Computed values

* Ho₂Ni₂Al(013) surface (space group Immm), no spin: DFT (r2SCAN) work function 3.45 eV
* LuMn₆Ge₆ (space group P6/mmm): r2SCAN, with independent particles film's extinction coefficient k at 365 nm 2.52, film's refractive index n at 365 nm 3.05
* SrCd₃O₄(101) surface (space group Imm2): DFT (r2SCAN) surface energy 0.69 J/m2
* YScO₂ (space group R3̄m): DFT (r2SCAN) density 4.12 g/cm³, energy above competing phases 68 meV/atom, cohesive energy 6.62 eV/atom
* scheelite-type zirconium orthogermanate: hybrid DFT (HSE06) calculated least direct gap 5.98 eV, calculated band gap with spin-orbit coupling 5.82 eV, density 6.07 g/cm³, energy above competing phases -15 meV/atom
* RbCaAs (space group P4/nmm): phonons at Γ and the response to a field (r2SCAN+rVV10) static permittivity, as AMSET was given it 10.9, polar phonon's effective energy 16 meV
* Hf₃AlB₈ (space group P6/mmm): DFT (r2SCAN) shear modulus 166.3 GPa, Young's modulus 403 GPa
* HgZn₂Se₃(331̄) surface (space group Cc): DFT (r2SCAN) surface energy 0.33 J/m2